MoSi2 (moly disilicide) (I4/mmm, #139) (C11b crystal, equal tensile stress in all directions) was studied in r2SCAN, where its Si–Si bond length (most elongated bond, mean linear strain ε = 10%) equals 2.963 Å, its Si–Si bond length (most elongated bond, mean linear strain ε = 12%) equals 3.055 Å and its Si–Si bond length (most elongated bond, mean linear strain ε = 14%) equals 3.184 Å.